Ti2WCo9 (space group R3m), Ti_Co⁰ (site 2 of 3), 36-atom cell, chemical potentials of the pure elements by r2SCAN meta-GGA → energy of formation -0.1 eV